Simulation summary

| formula | system | functional | remark | (+1/0) charge transition level above the VBM of monoclinic HfO<sub>2</sub> [eV] |
|---|---|---|---|---|
| interstitial O near the interface of monoclinic HfO2(001) on amorphous SiO2 | 0.3 Å into the monoclinic HfO2 from interface 2, bonded to 2 O at charge +2, bonded to 2 Hf + 1 Si at charge -2 | TASK | one site in one model; the defect moves or rebonds away from this site; its depth differs with its charge; the same calculation in HSE06 missed its lab check | 1.62 |